Computed values

| Compound | System | Theory | Remark | Result |
|---|---|---|---|---|
| near-interface V_W in a-HfO2/1L WS2 | 3.1 Å into the monolayer WS2 from interface 2, at a site bonded to 6 S, Fermi level at the VBM of monolayer WS2, against bcc W | HSE06+D3(BJ) | one site in one model; the carrier is trapped on other atoms nearby; not converged with the cell's size; a hybrid's energy for a metal is a doubtful reference; not checked against measurements | formation energy (charge +1) 6.94 eV |
| interstitial H near the amorphous SiO2/β-Ga2O3(010) interface | 0.6 Å into the amorphous SiO2 from interface 2, bonded to 1 O at charge +1, bonded to 1 Ga at charge -1, Fermi level at the VBM of β-Ga2O3, against H2 molecules | HISS | one site in one model; not checked against measurements | formation energy (charge +1) -5.05 eV; formation energy (charge 0) 2.13 eV; formation energy (charge -1) 4.32 eV |